Simulation summary

r2SCAN run on YMg₅Rh in Cmcm finished: elastic constant (C11) = 77.2 GPa, elastic constant (C12) = 49.5 GPa, elastic constant (C13) = 46.5 GPa, elastic constant (C22) = 86.5 GPa, elastic constant (C23) = 31.2 GPa, elastic constant (C33) = 72.9 GPa
r2SCAN+rVV10 shifted to the HSE06 gap run on Zr2Te4O11Br2 in P-1 finished: refractive index at long wavelengths = 2.13, electronic permittivity = 4.54, refractive index at 589 nm = 2.22, birefringence at long wavelengths = 0.214, birefringence at 589 nm = 0.256, Abbe number = 18